sinoite (disilicon dinitride oxide), Si vacancy defect (v$_{\mathrm{Si}}$), charge -1, spin 1/2, about C1 symmetry, nucleus: O with 2 Si at 1.63 Å, 2.59 Å from the atom with the most spin | r²SCAN on HSE06 geometries (remark: this charge is never the stable one) | ¹⁷O NQCC: -4.96 MHz | net spin within the atom's Voronoi cell: 0.051 electrons
monoclinic hafnia, vacancy–La complex (v$_{\mathrm{O}}$–La$_{\mathrm{Hf}}$), charge 0, spin 1/2, on the O site with 3 Hf at a mean 2.08 Å, about C1 symmetry, nucleus: O with 3 Hf at 2.08 to 2.13 Å and 1 La at 3.13 Å, 2.13 Å from the atom with the most spin | r²SCAN on HSE06 geometries | ¹⁷O NQCC: -1.27 MHz | net spin within the atom's Voronoi cell: 0.035 electrons
α-aluminum oxide in R$\bar{3}$c, No. 167, H–Ge complex (H$_{\mathrm{i}}$–Ge$_{\mathrm{Al}}$), charge +1, spin 1/2, about C1 symmetry, nucleus: O with 3 Al at 1.85 to 1.96 Å and 1 Ge at 2.14 Å, 2.14 Å from the atom with the most spin | r²SCAN on HSE06 geometries (remark: this charge is never the stable one) | ¹⁷O NQCC: 2.23 MHz | net spin within the atom's Voronoi cell: 0.085 electrons
low quartz (silica), Ga dopant on a Si site (Ga$_{\mathrm{Si}}$), charge +1, spin 1, about C1 symmetry, nucleus: O with 1 Si at 1.69 Å and 1 Ga at 1.93 Å, with the most spin, mean of 2 alike | r²SCAN on HSE06 geometries (remark: HSE06, which gave the structure, may spread the hole too far) | ¹⁷O NQCC: -9.22 MHz | net spin within the atom's Voronoi cell: 0.647 electrons
baddeleyite (zirconium dioxide), O vacancy defect (v$_{\mathrm{O}}$), charge +1, spin 1/2, on the O site with 3 Zr at a mean 2.09 Å, about C1 symmetry, nucleus: O with 3 Zr at 2.04 to 2.19 Å, 3.78 Å from the atom with the most spin | r²SCAN on HSE06 geometries | ¹⁷O NQCC: 0.85 MHz | net spin within the atom's Voronoi cell: 0.032 electrons
zircon-type hafnium silicate, Ge dopant on a Hf site (Ge$_{\mathrm{Hf}}$), charge -1, spin 1/2, about C2v symmetry, nucleus: O with 1 Si at 1.63 Å, 1 Ge at 2.07 Å and 1 Hf at 2.23 Å, 2.07 Å from the atom with the most spin, mean of 2 alike | DD-PBE0 on HSE06 geometries (remark: this charge is never the stable one; the sign means little, as η is near 1) | ¹⁷O NQCC: 4.06 MHz
bixbyite indium(III) oxide, Fe dopant on an In site (Fe$_{\mathrm{In}}$), charge +1, spin 2, on the In site with 6 O at a mean 2.19 Å, about C2 symmetry, nucleus: O with 3 In at 2.14 to 2.22 Å and 1 Fe at 2.15 Å, 2.15 Å from the atom with the most spin, mean of 2 alike | r²SCAN on HSE06 geometries | ¹⁷O NQCC: 2.08 MHz | net spin within the atom's Voronoi cell: 0.145 electrons
IGZO (InGaZnO$_{4}$) in P2/m, No. 10, O–Sn complex (O$_{\mathrm{i}}$–Sn$_{\mathrm{Ga}}$), Ga and Zn ordered in rows, charge 0, spin 1/2, about C1 symmetry, nucleus: O with 1 Ga at 1.96 Å and 3 In at 2.14 to 2.32 Å, 2.38 Å from the atom with the most spin | r²SCAN on HSE06 geometries (remark: this charge is never the stable one) | ¹⁷O NQCC: -1.51 MHz | net spin within the atom's Voronoi cell: 0.104 electrons
wurtzite ZnO in P63mc, N on O's site next to N on O's site, charge +1, spin 1/2, about C1 symmetry, nucleus: O with 4 Zn at 1.92 to 1.98 Å, 3.82 Å from the atom with the most spin | HSE06 (remark: this charge is never the stable one; the sign means little, as η is near 1) | ¹⁷O NQCC: 0.91 MHz | EFG asymmetry parameter η: 0.91
antiferrodistortive STO, H–vacancy complex (H$_{\mathrm{i}}$–v$_{\mathrm{Sr}}$), charge 0, spin 1/2, about C1 symmetry, nucleus: O with 2 Ti at 1.88 to 1.98 Å and 3 Sr at 2.61 to 2.78 Å, 2.77 Å from the atom with the most spin | DD-PBE0 on HSE06 geometries (remark: this charge is never the stable one; some of the distortion may be the host's own; the sign means little, as η is near 1) | ¹⁷O NQCC: -1.13 MHz
β-gallium(III) oxide in C2/m, No. 12, Ga vacancy defect (v$_{\mathrm{Ga}}$), charge +1, spin 1, on the Ga site with 4 O at a mean 1.84 Å, about C1 symmetry, nucleus: O with 2 Ga at 1.97 to 1.99 Å, with the most spin | r²SCAN on HSE06 geometries (remark: a lower, rearranged state exists; the state is in doubt) | ¹⁷O NQCC: -14.1 MHz | net spin within the atom's Voronoi cell: 0.903 electrons
alpha-quartz germania, oxygen divacancy (v$_{\mathrm{O}}$–v$_{\mathrm{O}}$), charge +1, spin 1/2, about C1 symmetry, nucleus: O with 2 Ge at 1.73 to 1.78 Å, 1.78 Å from the atom with the most spin, the higher in isotropic coupling's size of 2 such | r²SCAN on HSE06 geometries (remark: this charge is never the stable one) | ¹⁷O NQCC: -7.26 MHz | net spin within the atom's Voronoi cell: 0.052 electrons
rutile TiO2 in P42/mnm, vacancy of O next to a vacancy of Ti, charge -1, spin 1/2, about C1 symmetry, nucleus: O with 2 Ti at 1.75 to 1.86 Å, 2.77 Å from the atom with the most spin | r²SCAN on HSE06 geometries (remark: this charge is never the stable one) | ¹⁷O NQCC: -0.83 MHz | net spin within the atom's Voronoi cell: 0.029 electrons
hexagonal La2O3 in P-3m1, vacancy of O next to a vacancy of O, charge -3, spin 3/2, on the O site with 4 La at a mean 2.39 Å and the O site with 4 La at a mean 2.39 Å, about C2h symmetry, nucleus: O with 4 La at 2.31 to 2.42 Å, 2.4 Å from the atom with the most spin, mean of 4 alike | r²SCAN on HSE06 geometries (remark: the ground state is unsure) | ¹⁷O NQCC: 1.09 MHz | net spin within the atom's Voronoi cell: 0.129 electrons
ordered Hf$_{0.5}$Zr$_{0.5}$O$_{2}$ in Pc, No. 7, O–O complex (O$_{\mathrm{i}}$–O$_{\mathrm{i}}$), polar orthorhombic phase, Hf and Zr in alternate (001) planes, charge -1, spin 1/2, about C1 symmetry, nucleus: O with 1 O at 1.43 Å, 1 Hf at 2.09 Å and 2 Zr at 2.14 to 2.82 Å, part of the defect, 2.75 Å from the atom with the most spin | r²SCAN on HSE06 geometries (remark: this charge is never the stable one) | ¹⁷O NQCC: -18.5 MHz | net spin within the atom's Voronoi cell: -0.001 electrons
bixbyite yttria, O vacancy defect (v$_{\mathrm{O}}$), charge -1, spin 1/2, about C1 symmetry, nucleus: O with 4 Y at 2.21 to 2.29 Å, 4.54 Å from the atom with the most spin | PBEsol on HSE06 geometries (remark: the sign means little, as η is near 1) | ¹⁷O NQCC: 1.05 MHz